| Compound | Symmetry | System | Method | Remark | Result |
|---|---|---|---|---|---|
| amorphous Ga2O3 | - | O atom (bonded to 3 Ga; 3.56 Å from the defect) at interstitial H (charge -1; as H on metal; nearest metals Ga at 1.6 Å, Ga at 2.5 Å, Ga at 3.0 Å, Ga at 3.2 Å and Ga at 3.3 Å) | LAK on r2SCAN geometries | such values missed their lab check; a learned potential made the glass; usually not the lowest form at this charge; includes a lasting rearrangement of the glass | ¹⁷O quadrupolar coupling constant C_Q 5.01 MHz |
| C diffusion along the coincidence interface of Rh(111) with TiN(001) | - | surface cell ratio 16:11, misorientation 4.3°, ε1 = 2.4% and ε2 = -0.8% in TiN | RPBE | the same calculation in r2SCAN missed its lab check; an idealized interface | solute segregation energy from the preferred site in bulk rhodium (negative for binding) -0.67 eV |
| hydroxylated hexagonal La₂O₃(0001) with a surface OH concentration of 10.0 × 10¹⁴ cm⁻² | - | F atom (bonded to La of the surface; accepting 3 H bonds from O) of reacted HF (split into F (on La) and H (on O)), coverage = 0.83/nm2 | PBEsol ΔSCF on r2SCAN+rVV10 geometries | its lab check passed, but had no case like this; one of several forms of this termination; the surface is metastable, as it has a lower form; other products may be lower; a little less sure, as it converged slowly | F 1s binding energy (referenced to the vacuum level of the adsorbate-free surface, calibrated to one measured line) 687.32 eV |
| a-GaZnO (Ga:Zn = 1:1) | - | Ga atom (with a share of the trapped electrons; neighbours O at 1.84 and 1.84 Å; H at 1.79 Å; nearest metal Ga at 2.31 Å; 1.44 Å from the defect) at an O vacancy holding one H (charge -1; as H on metal; the missing O was bonded to 2 Ga and 1 Zn; nearest metals Ga at 1.4 Å, Ga at 2.0 Å, Zn at 2.0 Å, Ga at 3.3 Å and Ga at 3.5 Å) | LAK ΔSCF on r2SCAN geometries | not checked against measurements; a learned potential made the glass; metals trap two of the electrons; includes a lasting rearrangement of the glass; without the cell's charged background, about 0.2 eV higher per unit of positive charge | EB(Ga 2p) − ⟨EB(Ga 2p, defect-free film)⟩ -0.57 eV |
| rutile GeO₂ | P4₂/mnm, no. 136 | substitutional Pt impurity at the Ge site (Pt_Ge), charge +1, spin 1/2, about D2h symmetry | DD-PBE0 on HSE06 geometries | - | N↑ − N↓ summed over all Ge atoms -0.01 electrons; N↑ − N↓ summed over all O atoms 0.58 electrons; N↑ − N↓ summed over all Pt atoms 0.44 electrons |
| amorphous HfO2 with 6.7 F per nm² | - | surface O atom (bonded to 3 Hf, and to Ti of the adsorbate; 3.2 Å below the adsorbate-free surface's top heavy atom) beside intact adsorbed TiCl4, coverage 0.84 per nm² | HSE06 ΔSCF on r2SCAN+rVV10 geometries | its lab check passed, but had no case like this; one small patch, and a learned potential made the glass; the surface is metastable, as it has a lower form; a bond of the surface opens | O 1s binding energy (referenced to the vacuum level of the adsorbate-free surface, calibrated to one measured line) 535.94 eV; O 1s CLS relative to the substrate component 0.31 eV |
| MgF₂(110) slab | - | reaction Mg* + 2 F* + 2 C2H6(g) → Mg vacancy + Mg(C2H5)2(g) + 2 HF(g) at a top Mg atom (originally bonded to 5 F), 1.58 nm² slab cell | rev-vdW-DF2//r2SCAN+rVV10 | r2SCAN+rVV10 missed its lab check on which materials etch | energy of the overall reaction per atom removed 9.86 eV |
| ZnTe | - | substitutional Sb impurity at the Zn site (Sb_Zn), spin magnetic moments of 1 and 0 μB in charge states +2 and +1, respectively | DFT-r2SCAN | one charge would lose its carrier to a band | generalized coordinate change ΔQ, charge states +2/+1 2.23 amu^½ Å; maximum ionic displacement between the +2 and +1 charge states 0.08 Å |
| SiO₂(101) (α-cristobalite, single SiOH: 4.9 nm⁻²) | - | C atom (in a molecule with no bond to the surface; bonded to N and 3 C; one of 2 alike) of intact adsorbed W(NtBu)2(NMe2)2, coverage = 0.61/nm2 | r2SCAN+rVV10 | - | carbon–nitrogen bond length 1.45 Å; bonded C–C distance 1.53 Å; height z (z = 0 at the top heavy atom of the adsorbate-free surface) 2.7 Å |
| (100)-oriented Si₀.₅Ge₀.₅ with a 2×1 surface whose dimer atoms each carry one H | - | etch step (*Ge)2(*SiH)Ge• + C2F6(g) → (*Ge)2(*SiH)GeF + CF3(CF2)(g) (the dangling bond taking F from C2F6), A_cell = 1.22 nm² | HSE06-D3(BJ)//r2SCAN+rVV10 | its k-points omit Γ, so the gap may be too wide; one random arrangement of the alloy | computed E_gap (thin slab, incl. surface states, before reaction) 1.24 eV; slab valence band maximum (VBM) including surface states, relative to vacuum, before reaction -5.15 eV; E_LUMO (slab, before reaction, vs. vacuum) -3.92 eV; computed E_gap (thin slab, incl. surface states, TS) 1.12 eV; computed band gap Eg of the thin slab after reaction (surface states included, any gas-phase product removed) 2.04 eV; highest occupied eigenvalue of the reacted slab, referenced to the vacuum level, with no gas-phase products present -5.60 eV |
| InGaZnO₄ (amorphous, OH coverage 6.9 nm⁻²) | - | reaction O-H* + HfCp(NMe2)3 → O-Hf(C5H5)(NMe2)2* + HNMe2 (first ligand exchange), A_cell = 1.16 nm² | r2SCAN+rVV10 | one patch of a glass that a learned potential made | TS bond length of the new H-N bond 1.44 Å; TS bond length of the new Hf-O bond 2.15 Å; saddle-point distance R(O···H) of the bond broken in the reaction 1.11 Å; saddle-point distance R(Hf···N) of the bond broken in the reaction 2.32 Å; lower bound on the imaginary barrier frequency ω‡ 252 cm⁻¹ |
| amorphous In-Ga-Zn oxide (In:Ga:Zn = 10:1:1) | - | In atom (bonded to 5 O; 3.30 Å from the defect) at an O vacancy (charge +2; the missing O was bonded to 3 In; nearest metals In at 1.8 Å, In at 2.4 Å, In at 2.5 Å, In at 3.2 Å and In at 3.3 Å) | HSE06 on r2SCAN geometries | such values missed their lab check, which had only other elements; a learned potential made the glass | ¹¹⁵In C_Q -250 MHz |
| Mo3Si | Pm-3n | Y on Si's site | DFT-r2SCAN | - | Bader charge on Y 1.21 e; atomic magnetic moment of yttrium 0 Bohr magnetons; Ω_rel 13.4 Å3; minimum Y-Mo distance 2.84 Å |
| m-ZrO₂ | - | substitutional Mn impurity at the Zr site (Mn_Zr), charge +2, spin 1/2, about C1 symmetry, nucleus: Zr with 7 O at 2.03 to 2.33 Å, 3.94 Å from the atom with the most spin | r2SCAN on HSE06 geometries | hardly checked against measurements for such a metal; the ground state is unsure; may be spin-contaminated; the isotropic part is numerically unsure by about 3 MHz; the isotropic part lacks core polarization; in a test radical the isotropic part was over 25% off the all-electron value | a_iso(⁹¹Zr) -17.0 MHz |
| ordered Hf₀.₅Zr₀.₅O₂ | Pc, no. 7 | substitutional Pt impurity at the Hf site (Pt_Hf), polar orthorhombic phase, Hf and Zr in alternate (001) planes, charge +1, spin 1/2, about C1 symmetry, nucleus: Zr with 7 O at 2.01 to 2.38 Å, 2.38 Å from the atom with the most spin | DD-PBE0 on HSE06 geometries | hardly checked against measurements for such a metal; the isotropic part is numerically unsure by about 3 MHz; the isotropic part lacks core polarization | a_iso(⁹¹Zr) 5.57 MHz |
| Ta2AlC | P63/mmc | interstitial Ni | DFT-r2SCAN | - | atomic magnetic moment of nickel 0 Bohr magnetons; Ω_rel 6.9 Å3; minimum Ni-Al distance 2.18 Å; minimum Ni-Ta distance 2.80 Å |
| Ge(100)-(2×1) passivated with one I per dimer atom (two per dimer) | - | etch step (*Ge)2(*GeI)GeI + I(g) → (*Ge)2GeI2 + *GeI• (I• breaking the Ge-Ge dimer bond), 1.28 nm² slab cell | r2SCAN+rVV10 | its electronic state is in doubt; without the halogen atom's spin-orbit coupling | zero-point energy correction to the transition-state energy, relative to the separated reactants -0.01 eV |
| amorphous In-Zn oxide (In:Zn = 5:1) | - | O atom (bonded to 4 In; 2.89 Å from the defect) at an O vacancy (charge +2; the missing O was bonded to 3 In; nearest metals In at 2.2 Å, In at 2.4 Å, In at 2.7 Å, Zn at 2.9 Å and In at 3.4 Å) | LAK on r2SCAN geometries | such values missed their lab check; a learned potential made the glass | ¹⁷O quadrupolar coupling constant C_Q 2.79 MHz |
| the reaction SiH4* → SiH3* + H* on Si-terminated tetragonal WSi2(112) precovered with 18.5 W per nm² | - | 1.24 nm² cell | RPBE//rev-vdW-DF2 | not checked against measurements; an adsorbed state may be short-lived; it may split as it lands; the layer is metastable | surface reaction energy ΔE, each adsorbate in its own cell -1.00 eV |
| amorphous ZnSnO3 | - | reaction Sn-O + H2 → Sn-H + H-O of one molecule with one Sn-O bond, at one 1.96 Å bond picked for a low transition state, with the attacked Sn bonded to 5 O, and the leaving O to 2 Zn and 1 Sn at angles of 104° and 124° to the bond | transition-state theory on r2SCAN+rVV10 | not checked against measurements; a learned potential made the glass; may be several orders of magnitude too high; the search is unsure in glasses with a metal; reducing the cations instead may be far more favourable; the attacked bond doesn't fully break; the energy may include a settling of the glass; a higher saddle may lie on the way; no tunnelling or back reaction | common logarithm of the rate per bond in s⁻¹ at sorption equilibrium with 1 bar of gas at 25 °C -12.4 |
| a-In–Ga–Zn–O with cation ratio In:Ga:Zn = 2:1:2 | - | In atom (bonded to 5 O; 3.59 Å from the defect) at an O vacancy (charge 0; the missing O was bonded to 1 Ga and 3 Zn; nearest metals Zn at 1.2 Å, Ga at 1.9 Å, Zn at 2.3 Å, Zn at 2.6 Å and Zn at 3.6 Å) | LAK on r2SCAN geometries | such values missed their lab check, which had only other elements; a learned potential made the glass | ¹¹⁵In C_Q 161 MHz |
| MoC | P-6m2 | added Ge atom, having taken the site of one C, which it pushed off | DFT-r2SCAN | - | Bader charge on Ge -0.04 e; atomic magnetic moment of germanium 0 Bohr magnetons; Ω_rel 16.0 Å3; minimum Ge-C distance 2.01 Å; minimum Ge-Mo distance 2.27 Å |
| gaseous Y(vinyl)Cl2 | - | name: dichloro(vinyl)yttrium | G0W0@ωB97X-D3(BJ)//ωB97X-D3(BJ) | not checked against measurements | IE of occupied level 13, numbered from the top with degenerate levels merged 33.4 eV |
| bare InAs(110) | - | etch step *AsH + HF(g) → F (on 1 In) + *AsH-H (HF splitting its H-F bond; once the site has reacted with 1 HF), 1.57 nm² cell | r2SCAN+rVV10 | the product is barely a minimum | μ⊥(products adsorbed) − μ⊥(initial surface) per cell, positive toward the vacuum -0.03 e Å |